Calculated properties

2H-carborundum (No. 186), started as wurtzite by LDA (remark: doubtful: it includes the strain energy of another functional's geometry) → energy relative to the R3m phase 2.62 meV/atom